formula & space group & theory & remark & energy relative to the composition-weighted average of In$_{6}$P$_{3}$Sb$_{2}$As and In$_{6}$P$_{3}$BiSb$_{2}$ in their Cm forms [meV atom⁻¹] \\
\hline
In12P6BiSb4As & Cm & LDA & doubtful: it includes the strain energy of another functional's geometry & 0.972 \\